First-principles data

Calculations on the (100) surface plane of MnGe2 [No. 140] (11.7 Å film) with DFT (r2SCAN) yield a vacuum work function of 4.63 eV.